Simulation summary

Within HSE12s+SOC, a (001) film of Ni5GeAs2 (about 11 Å thick (on the ordered crystal's own axes)) is found to have a workfunction of 5.29 eV.
The (010) facet of La₂AlSi (space group Amm2) (9.0 Å thick film) was studied in DFT-r2SCAN, where its workfunction equals 3.04 eV.
Within DFT (LDA), the (110) surface of MgSc3Pd2 (space group P4/mmm) (11.9 Å film) is found to have a workfunction of 3.80 eV.
Within DFT (LDA), the (100) facet of Mg₆AgAl (space group I4/mmm) (11.2 Å thick film) is found to have a workfunction of 3.85 eV.
The (110) surface of MgTiIrAl (space group F-43m) (8.8 Å film) was studied in v2-sregTM, where its workfunction equals 4.03 eV.
Within DFT-PBEsol, the (010) facet of Pt₃Sb₂ (space group Ibam) (11.0 Å thick film) is found to have a workfunction of 4.67 eV.
Within DFT-r2SCAN, a (101) film of SrNi2Ga2 (about 12 Å thick (on the ordered crystal's own axes), with In for the outermost Ga) is found to have a workfunction of 4.08 eV.
The (100) surface of AuSn5Sb4 (space group I4/mmm) (6.4 Å film) was studied in optB88-vdW, where its workfunction equals 4.56 eV.
The (001) surface of Sc2Ge (space group P4/nmm) (22.3 Å film) was studied in DFT-HSE06, where its workfunction equals 3.10 eV.
Within DFT-r2SCAN, the (110) facet of inverse Heusler Fe₂CoGe (6.0 Å thick film) is found to have a workfunction of 4.62 eV.
Within HSE12s, the (110) facet of Mg₄La₅Al (space group P4/mmm) (8.2 Å thick film) is found to have a workfunction of 3.22 eV.
Within DFT-r2SCAN, the (001) facet of FeCo₂ (space group C2/m) (15.8 Å thick film) is found to have a workfunction of 4.09 eV.
The (001) facet of YGe (space group I4₁/amd) (5.3 Å thick film) was studied in DFT-HSE06 (remark: doubtful), where its workfunction equals 2.67 eV.
Within DFT (LDA), the (110) facet of U₂PtC₂ (space group I4/mmm) (4.9 Å thick film) is found to have a workfunction of 2.79 eV.
Within DFT-r2SCAN, the (010) facet of Pb₆Se₅Te (space group C2/m) (6.5 Å thick film) is found to have a workfunction of 4.35 eV.
The (110) surface of BaSr4Ca (space group P4/mmm) (13.3 Å film) was studied in HSEsol (remark: doubtful: the cells may differ in a second way, such as a distortion that only some of them made, so their differences needn't come from the stated change), where its workfunction equals 2.57 eV.
Within DFT-r2SCAN, the (110) surface of ScAg8Zn2 (space group C2/m) (11.9 Å film) is found to have a workfunction of 4.12 eV.
Within DFT-HSE06, the (11-20) facet of HfZrBiSb (space group P-3m1) (10.3 Å thick film) is found to have a workfunction of 3.94 eV.
The (10-10) surface of TiNbSi (space group P-62m) (11.7 Å film) was studied in DFT-PBEsol, where its workfunction equals 4.20 eV.
The (100) facet of RuPt₄Pd₃ (space group I4/mmm) (9.7 Å thick film) was studied in r2SCAN+SOC, where its workfunction equals 5.30 eV.
Within DFT-HSE06, a (110)-oriented film of TiTaMnIr (about 9 Å thick, with platinum in place of the outermost iridium) is found to have a workfunction of 4.65 eV.
A (010) film of Ag5Sn (about 9 Å thick ({110} on the underlying cubic axes), with In for the outermost Ag) was studied in HISS, where its workfunction equals 3.94 eV.
Within DFT-r2SCAN, a (001)-oriented film of BaIr₄In₆ (ca. 10 Å thick, in the ordered crystal's own setting, outermost In sites occupied by Mg) is found to have a workfunction of 3.16 eV.
The (101) facet of Y₂NiAl₄Si₂ (space group I4/mmm) (8.0 Å thick film) was studied in vdW-DF2, where its workfunction equals 4.21 eV.
The (11-20) facet of TiNbCAs (space group P-3m1) (8.1 Å thick film) was studied in DFT-HSE06, where its workfunction equals 4.22 eV.
A two-dimensional crystal of 2H-vanadium disulfide (2 ML) was studied in r2SCAN+rVV10, where its workfunction equals 5.92 eV.
A two-dimensional crystal of Hf₂TaSe₆ (space group C2/m) (1L) was studied in DFT (LDA) (remark: doubtful), where its workfunction equals 5.22 eV.
A (110)-oriented film of PdAl (about 10 Å thick, with zinc in place of the outermost aluminum) was studied in DFT-HSE06, where its workfunction equals 4.19 eV.
Within DFT-PBEsol, the (111) facet of Pd₆Ag₂B (space group Fm-3m) (4.6 Å thick film) is found to have a workfunction of 5.09 eV.
Within DFT-HSE06, a (10-10)-oriented film of Sr₂CaAg₆ (~7 Å thick ({11-20} of the parent hexagonal lattice)) (remark: doubtful: the k-mesh, or the interpolation on it, may be too coarse) is found to have a workfunction of 3.32 eV.
Within PBEsol+D3(BJ), the (110) facet of InGa₂Sb₃ (space group C222₁) (12.0 Å thick film) is found to have a workfunction of 4.18 eV.
The (001) surface of TiNbSi4 (space group C2/m) (14.3 Å film) was studied in DFT-PBEsol, where its workfunction equals 4.46 eV.